Calculated properties

compound; symmetry; case; theory; remark; result
the aqueous reaction CH3C(O)OOH + SiHF(SiH3)2 → CH3COOH + SiHF(SiH3)(OSiH3); -; undissociated molecules at 1 mol/L in pure water, no explicit solvent; r²SCAN-D4/SMD//B3LYP-D4; checked against only a few measurements; Gibbs energy of reaction at 25 °C -509.1 kJ/mol
two-atom system of uncharged Ag and Sn in free space; -; lowest state found, head-on (180° c.m. scattering), c.m. energies; scalar-relativistic Hartree-Fock; not checked against measurements; "distance of closest approach (at 1 eV) 2.190 Å; distance of closest approach (at 3 eV) 2.012 Å; distance of closest approach (at 10 eV) 1.760 Å; distance of closest approach (at 30 eV) 1.510 Å; distance of closest approach (at 100 eV) 1.236 Å; distance of closest approach (at 300 eV) 0.977 Å"
alpha-Al₂O₃; #167; substitutional hafnium impurity at the aluminum site, direction-averaged, q = +1, n_def = 1e20 cm⁻³, carrier-phonon scattering not included; HSE06 (partly with r²SCAN force constants) + T-matrix and Boltzmann transport; "the same calculation in r2SCAN missed its lab check on dopants that give free carriers; the defect's scattering is probably a little low; may not be converged in the phonon mesh"; "lattice thermal conductivity at 200 K 38.4 W/(m K); lattice thermal conductivity at 400 K 19.3 W/(m K); lattice thermal conductivity at 600 K 13.5 W/(m K)"
bare ruthenium(0001); -; "RuO4 adsorbed on a full inhibitor layer of 3-hexyne (bound by hexyne → C6H9* + ½ H2; 3.2 per nm²), less one molecule per cell,, 1.57 nm² slab cell, gas phase at 10 Pa"; transition-state theory on optB88-vdW//r²SCAN+rVV10; "not checked against measurements; with estimated vibrations"; log10 of the equilibrium fractional coverage by the intact molecule, ignoring reactions (250 °C) 0.0
bare, unpassivated (110) RuAl; -; Ta atom (bonded to 5 F, and to 2 Ru and Al of the surface) of intact adsorbed TaF5, adsorbate coverage of 1.00 per nm²; r²SCAN on r²SCAN+rVV10 geometries; -; "Bader charge of Ta (ground state) 2.68 e; Bader charge of Ta (with the core hole, counting its charge) 2.29 e; adsorbate's gain of Bader electrons with the core hole (which overstates the charge transfer) 1.15"
zinc-blende GaAs; F-43m; P on Ga's site, charge 0, atom: As with 3 Ga at 2.42 Å, 2.2 Å from the defect; r²SCAN ΔSCF; "such values missed their lab check; metastable, as the same atoms form a lower defect; one k-point can split like atoms by about 0.3 eV"; "core-level As 3d binding-energy shift (relative to the perfect crystal) -0.71 eV; initial-state part of the As 3d shift (relative to the perfect crystal) -0.72 eV; final-state (screening) part of the As 3d shift (relative to the perfect crystal) 0.01 eV"
bare W(110); -; "surface W atom (bonded to 10 W, and to C of the adsorbate; level with the adsorbate-free surface's top heavy atom; one of 3 alike) beside reacted tricarbonyl(2,3-dimethylbutadiene)ruthenium (split into C8H10O2Ru (on W) and CO (on W)), coverage 0.88 per nm²"; PBEsol ΔSCF on r²SCAN+rVV10 geometries; "its lab check passed, but had no case like this; other products may be lower"; "core-level W 4f7/2 binding energy (from the Fermi level, calibrated to one measured line) 31.12 eV; core-level W 4f7/2 binding-energy shift (relative to the substrate's own line) -0.27 eV"
a-InGaZnO (In:Ga:Zn = 2:2:1) with one O atom replaced by N; -; charge +1, as N bonded to an O, with O bonded to In at 2.12 Å, Ga at 2.19 Å, and N bonded to Ga at 1.96 Å, In at 2.14 Å, In at 2.16 Å; r2SCAN meta-GGA; a learned potential made the glass; "O-N bond length 1.473 Å; highest harmonic wavenumber of the defect's atoms, with the host held 853 cm-1; Bader charge of that O -0.85 e; Bader charge of that N -0.87 e"
wurtzite AlN (101̄0) slab model (space group P63mc, 3 cation layers, no substrate); -; nothing adsorbed on either face; PBEsol in Quantum ESPRESSO on r²SCAN+rVV10 geometries; "not checked against measurements; it may have no barrier to the lower form; only metastable"; surface energy (mean of both faces) 2.4 J/m2
the gas-phase dissociative electron attachment e⁻ + ZrCl2(OH) → ZrCl(OH) + Cl⁻; -; -; CCSD(T)//ωB97X-D3(BJ); "not checked against measurements; a ground state's spin is unsure"; thermochemical threshold energy at 0 K 1.85 eV
the gas-phase dissociative electron attachment e⁻ + ZrBr4 → ZrBr3 + Br⁻; -; -; PBE0-D3(BJ)//ωB97X-D3(BJ); not checked against measurements; thermochemical threshold energy at 0 K 0.93 eV
the reaction cyclo[C(CH)CHCHCHCH]* → cyclo[C(C)CHCHCHCH]* + H* on Ir(111); -; -; harmonic transition-state theory on optB88-vdW//rev-vdW-DF2; the same calculation in rev-vdW-DF2 missed its lab check on barriers; "log10 of the forward rate constant in s⁻¹ (200 °C) 6.9; log10 of the forward rate constant in s⁻¹ (300 °C) 8.0; log10 of the forward rate constant in s⁻¹ (400 °C) 8.8; log10 of the backward rate constant in s⁻¹ (300 °C, per site at unit coverages) 7.6"
Si₀.₅Ge₀.₅(100)-(2×1) with one Cl per dimer atom; -; "etch step (*Si)2GeCl2 + HCl(g) → (*Si)GeCl3 + *SiH (HCl breaking the Ge-Si back bond; once the site has reacted with 1 Cl2), initial first coordination shell of one Ge: Cl at 2.14, 2.24 Å and Si at 2.37, 2.46 Å, in-plane cell area 1.22 nm²"; RPBE//r²SCAN+rVV10; "not checked against measurements; includes the strain of a crowded layer; one random arrangement of the alloy"; "adsorption energy before reaction (negative if bound) 0.07 eV; reaction energy (from the separated reactants to the product) -0.12 eV"
aqueous half-reaction [Sn(OH)4(H2O)2] + 2 H⁺ + 2 e⁻ ⇌ [Sn(OH)2(H2O)] + 3 H2O; -; -; ωB97M-V/SMD//B3LYP-D4 with 12 explicit outer waters plus a DLPNO-CCSD(T) correction found without them; the method's mean absolute error on like measurements is 0.09 V; standard reduction potential vs SHE 0.04 V
gas-phase oxidative addition Rh(acac)(cod) + NH3 → RhH(acac)(NH2)(cod); -; acac: acetylacetonate, cod: 1,5-cyclooctadiene; transition-state theory with Eckart tunneling on PW6B95-D3(BJ)//ωB97X-D3(BJ); "the same calculation in ωB97M-V missed its lab check on rates; may be far slower at low pressure"; "log10 of the rate constant in cm³ molecule⁻¹ s⁻¹ (100 °C, high-pressure limit) -38.0; log10 of the rate constant in cm³ molecule⁻¹ s⁻¹ (200 °C, high-pressure limit) -32.8; log10 of the rate constant in cm³ molecule⁻¹ s⁻¹ (300 °C, high-pressure limit) -29.3; log10 of the rate constant in cm³ molecule⁻¹ s⁻¹ (400 °C, high-pressure limit) -26.9"
Pca2₁ HfO₂ with 3.12% Ba on cation sites, compensated by vacancies on 1.56% of O sites; -; Hf₃₁BaO₆₃ SQS (one configuration), (111) film, in-plane strain -2% biaxial, single domain, long axis labelled 1, polarization axis labelled 3 with its sense taken from the fluorite parent; DFT-LDA; not checked against measurements; "elastic constant C44 96 GPa; elastic constant C55 103 GPa; elastic constant C66 137 GPa"
breakup of surface-bound CH₃C into adsorbed CH₃ and a C adatom on the Si-terminated (011) face of IrSi (unit cell edges b < a < c); -; -; rev-vdW-DF2; not checked against measurements; reaction energy (each species adsorbed separately) 0.51 eV
gaseous InMe(OSiH3)⁺; -; singlet, cation of: methyl(siloxo)indium; ωB97X-D3(BJ); -; "Hirshfeld charge on the In atom 1.05 e; Hirshfeld charge on the methyl ligand 0.10 e; Hirshfeld charge on the siloxo ligand -0.14 e"
[As(H₃SiO₄)(OH)₂]⁰(aq); -; "trigonal pyramidal, singlet, ligand bound by 1 O, protonated at O ×3; ligand, in any protonation state: silicate"; ωB97M-V/SMD//B3LYP-D4 with no outer waters; -; "HOMO energy -10.250 eV; LUMO energy (may be a diffuse state) 0.758 eV; continuum solvation energy -113.4 kJ/mol; dipole moment 9.06 D"
TaSi₂; #180; Znᵢ diffusion; RPBE on r²SCAN geometries; not checked against measurements; "migration barrier (along [100]) 0.69 eV; migration barrier (in all three dimensions) 1.38 eV; solution energy at the highest saddle (against bulk Zn) 4.69 eV"
fluorinated rutile SnO₂(110) surface with F coverage of 9.3 nm⁻²; -; ligand transfer F* + BCl3 → Cl* + BFCl2, which hands Cl to a top Sn atom (originally bonded to 5 O and 1 F), surface unit cell of 1.29 nm²; r²SCAN+rVV10; "this method missed its lab check on barriers; its electronic state is in doubt; sensitive to the slab's thickness"; "activation barrier (from the adsorbed state) 0.58 eV; transition-state energy (relative to the separated reactants) 0.16 eV; reverse barrier (from the adsorbed products) 1.30 eV; overall barrier (largest rise from any state to a later one, desorption included) 0.58 eV"
perovskite BaTiO3 with 1 Ba vacancy and 1 O vacancy in 8 formula units; -; lowest arrangement found, stress-free, space group Cm, pseudocubic axes a ≤ b ≤ c, single domain at 0 K and fixed strain; DFT (PBEsol); "the same calculation in r2SCAN+rVV10 missed its lab check; the cell is polar, so this may be a frozen ferroelectric's response"; "lowest principal static permittivity 23.4; middle principal static permittivity 77.1; highest principal static permittivity 102"
amorphous InGaZnO₄ quenched at 3 K/ps; -; Zn atom (bonded to 4 O at 1.92 to 2.04 Å), pristine, quenched model 3; r2SCAN meta-GGA; "such values missed their lab check; a learned potential made the glass"; "quadrupole coupling C_Q of ⁶⁷Zn -23.7 MHz; field-gradient asymmetry η 0.84"
nitrided SiO2 on the polar faces of 4H-SiC; -; "C atom (bonded to 1 O at 1.44 Å and 3 Si at 1.92 to 1.95 Å; 0.7 Å into the 4H-SiC from the interface at the C face (000-1) of 4H-SiC) in a stack"; r²SCAN ΔSCF on HSE06 geometries; "atoms' shifts narrowly missed their lab check; one small model of the interface"; core-level C 1s binding-energy shift (relative to the mean line inside the 4H-SiC) 2.29 eV
slab model of the monoclinic Hf₀.₅Zr₀.₅O₂ (011) surface (P21/c, free-standing, 8 cation layers); -; alternating Hf/Zr layers, 2 substitution(s) of 2 F for one O per 38 Å² cell on each side; one-shot HSE06 on r²SCAN+rVV10 orbitals and geometries; "not checked against measurements; the k-mesh can miss a band edge"; "ionisation energy (mean of both faces) 10.41 eV; electron affinity (mean of both faces) 4.83 eV; computed band gap (counting any surface states) 5.6 eV"
monoclinic ZrO2; P21/c; Sn on Zr's site, charge +1, spin 1/2, about C1 symmetry, nucleus: O with 3 Zr at 2.04 to 2.18 Å, 2.87 Å from the atom with the most spin; r²SCAN on HSE06 geometries; in a test radical the isotropic part was over 25% off the all-electron value; "isotropic ¹⁷O hyperfine coupling a -8.14 MHz; axial ¹⁷O hyperfine coupling b (A∥ = a + 2b) -9.15 MHz"
(110) surface of molybdenum with a 2×1 superstructure of oxygen in threefold hollows at half-monolayer coverage; -; "surface Mo atom (bonded to 2 O and 10 Mo, and to Cl of the adsorbate; 1.1 Å below the adsorbate-free surface's top heavy atom; one of 2 alike) beside the adsorbed product of the step TiCl4 → TiCl3* + Cl*, adsorbate coverage of 0.89 per nm²"; r²SCAN+rVV10; the product may have lower forms; "shortest bond length Mo-O 2.03 Å; longest bond length Mo-O 2.07 Å; shortest bond length Mo-Mo 2.61 Å; longest bond length Mo-Mo 3.18 Å; bond length Mo-Cl (to the adsorbate) 2.80 Å"
HfSiO₄ glass; -; reaction Si-O + H2 → Si-H + H-O of one molecule with one Si-O bond, at one 1.62 Å bond of the attacked SiO4 unit, selected for low transition-state energy, the leaving O bound to 1 Si and 2 Hf at 98° and 155° from the bond; PBE0-D3(BJ) on r²SCAN+rVV10 geometries; "not checked against measurements; a learned potential made the glass; the search is unsure in glasses with a metal"; energy of the molecule beside the bond before it reacts (relative to the free gas and the empty glass) 0.17 eV
surface reaction CH₃CH(CH₃)O* → CH₃C(CH₃)O* + H* on the Al-terminated γ-TiAl(110) surface; -; -; rev-vdW-DF2; this method missed its lab check; activation barrier from the adsorbed reactant 1.57 eV
amorphous In-Ga-O with In:Ga = 2:1; -; O atom (bonded to 4 In at 2.08 to 2.40 Å), pristine, quenched model 2; LAK on r²SCAN geometries; "such values missed their lab check; a learned potential made the glass"; quadrupole coupling C_Q of ¹⁷O 2.19 MHz
amorphous In-Ga-O with In:Ga = 1:2; -; "In atom (bonded to 6 O; 3.71 Å from the defect) at interstitial H (charge -1; as a hydroxyl; nearest metals Ga at 2.4 Å, In at 2.5 Å, In at 2.8 Å, Ga at 2.9 Å and Ga at 3.0 Å)"; LAK on r²SCAN geometries; "such values missed their lab check, which had only other elements; a learned potential made the glass; it may ionize in a larger cell; metals trap two of the electrons, and in HSE06 such forms are almost never as stable as charge +1"; quadrupole coupling C_Q of ¹¹⁵In 164 MHz
perovskite compound SrTiO₃; -; (111) film at +0.5% biaxial strain, space group Cc, pseudocubic axes a ≤ b ≤ c; DFT (PBEsol); "not checked against measurements; functionals disagree on how polar it is; the cell is polar, so this may be a frozen ferroelectric's response; its symmetry isn't settled; omits the quantum motion that keeps real SrTiO3 non-polar"; ionic polarization from formal charges 15.7 μC/cm²